Simulation summary

[HSE] KLuCuS₃ (Cmcm): sizes of the largest moments within atomic spheres (Cu) = 0.46 μB, sizes of the largest moments within atomic spheres (S) = 0.13 μB
[HSE] C₄H₁₄Br₂N₂O (C2/c): theoretical band gap = 6.04 eV
[r²SCAN] CuNb₄S₈ (P6₃/mmc): volume = 18.2 Å³ per atom
[r²SCAN] Sc6AlSn2 (P-62m): net moment = 0.56 μB per atom